## AsSCl (#11)
r2SCAN+D3(BJ) results
hole conductivity effective mass (directional harmonic mean): 1.240 m_e

## palladium tin selenide PdSnSe3 (#12)
optB88-vdW results
hole conductivity effective mass (directional harmonic mean): 1.258 m_e

## ordered GaP0.4As0.6 (#44)
vdW-DF-C09 results
hole conductivity effective mass (directional harmonic mean): 0.148 m_e

## ordered In0.875Al0.125P (#160)
DFT-PBEsol results
hole conductivity effective mass (directional harmonic mean): 0.159 m_e
G_VRH: 33.48 GPa
Young's modulus E in the Hill approximation: 86.43 GPa
elastic stiffness c11: 120.3 GPa
elastic stiffness c12: 46.55 GPa

## barium lead oxide BaPb2O3 (#71)
DFT-PBEsol results
hole conductivity effective mass (directional harmonic mean): 0.349 m_e

## InGeI2Br (#8)
DFT-PBEsol results
hole conductivity effective mass (directional harmonic mean): 0.526 m_e
G_VRH: 8.27 GPa
Young's modulus E in the Hill approximation: 20.77 GPa
ν (Hill average): 0.256
longitudinal wave velocity of the polycrystalline aggregate: 2.232 km s⁻¹

## magnesium cadmium zinc sulfide MgCdZnS3 (#1)
AM05 results
hole conductivity effective mass (directional harmonic mean): 0.460 m_e

## rubidium yttrium telluride RbYTe2 (#166)
DFT (r2SCAN) results
hole conductivity effective mass (directional harmonic mean): 0.377 m_e

## BaCaAuSb (F-43m)
WC results
hole conductivity effective mass (directional harmonic mean): 0.215 m_e
G_VRH: 14.37 GPa
Young's modulus E in the Hill approximation: 38.79 GPa
elastic stiffness c11: 80.26 GPa
elastic stiffness c12: 24.33 GPa

## Y2S2BrI (#25)
r2SCAN+D3(BJ) results
remark: doubtful
hole conductivity effective mass (directional harmonic mean): 0.622 m_e

## strontium platinum oxide SrPtO3 (#63)
DFT (LDA) results
hole conductivity effective mass (directional harmonic mean): 1.681 m_e
G_VRH: 77.67 GPa
Young's modulus E in the Hill approximation: 203.4 GPa
ν (Hill average): 0.310
longitudinal wave velocity of the polycrystalline aggregate: 5.528 km s⁻¹

## Co4Sb3AsS4 (#1)
r2SCAN+rVV10 results
remark: doubtful
hole conductivity effective mass (directional harmonic mean): 0.532 m_e

## barium gold oxide BaAuO4 (#2)
DFT (r2SCAN) results
remark: doubtful
hole conductivity effective mass (directional harmonic mean): 2.988 m_e

## ScGaSe2O6F2 (Pm)
OFR2 results
remark: doubtful
hole conductivity effective mass (directional harmonic mean): 2.298 m_e

## In3GaS2Se4 (#1)
DFT (r2SCAN) results
remark: doubtful
hole conductivity effective mass (directional harmonic mean): 1.294 m_e

## K2CuBi (Cmcm)
TASK results
hole conductivity effective mass (directional harmonic mean): 1.727 m_e

## Ra2AsI (#166)
r2SCAN+D3(BJ) results
remark: doubtful
hole conductivity effective mass (directional harmonic mean): 1.377 m_e

## Mg5ZnTe2SSe3 (#1)
DFT (r2SCAN) results
hole conductivity effective mass (directional harmonic mean): 0.909 m_e
highest phonon frequency at q = 0 for the cell used in the calculation: 327.8 cm^-1
E_mix (ref. Mg5ZnS3Se3 and Mg5ZnTe3Se3, both R3): 0.687 meV/atom

## AgZn2InS4 (I-42m)
r2SCAN+rVV10 results
hole conductivity effective mass (directional harmonic mean): 0.402 m_e

## ordered Sc0.5In0.5N (#166)
LDA (VWN) results
hole conductivity effective mass (directional harmonic mean): 0.404 m_e

## ZnInGaTe2Se2 (#5)
rSCAN results
hole conductivity effective mass (directional harmonic mean): 0.243 m_e

## MgCdGa4O8 (F-43m)
DFT (LDA) results
remark: doubtful
hole conductivity effective mass (directional harmonic mean): 2.719 m_e

## hafnium rhodium phosphide HfRhP (#216)
rSCAN results
hole conductivity effective mass (directional harmonic mean): 0.291 m_e

## InGa2BAs3P (#8)
hybrid DFT (HSE06) results
hole conductivity effective mass (directional harmonic mean): 0.153 m_e
E_mix (ref. InGa2BAs4 and InGa2BP4, both Cm): 9.923 meV/atom

## AgGa2PTe2 (I-4m2)
DFT (r2SCAN) results
remark: doubtful
hole conductivity effective mass (directional harmonic mean): 0.172 m_e

## Na2Mg2Si2O7 (P-31m)
DFT-PBEsol results
remark: doubtful
hole conductivity effective mass (directional harmonic mean): 1.664 m_e

## K3Lu3SeS5 (#157)
DFT (r2SCAN) results
hole conductivity effective mass (directional harmonic mean): 0.519 m_e
highest phonon frequency at q = 0 for the cell used in the calculation: 275.9 cm^-1
E_mix (ref. KLuSe2 and KLuS2, both P-3m1): 3.149 meV/atom

## HfPb2GeO8 (#35)
DFT (LDA) results
hole conductivity effective mass (directional harmonic mean): 1.706 m_e

## indium gallium aluminum phosphide InGa3Al2P6 (#8)
TASK results
hole conductivity effective mass (directional harmonic mean): 0.314 m_e

## PbGe2Si5 (#121)
DFT (r2SCAN) results
hole conductivity effective mass (directional harmonic mean): 0.151 m_e

## BaTeF6 (Fm-3m)
DFT-PBEsol results
hole conductivity effective mass (directional harmonic mean): 0.951 m_e
G_VRH: 13.64 GPa
Young's modulus E in the Hill approximation: 36.93 GPa
elastic stiffness c11: 107.8 GPa
elastic stiffness c12: 9.06 GPa

## Sr3GeO (#74)
DFT (r2SCAN) results
hole conductivity effective mass (directional harmonic mean): 0.130 m_e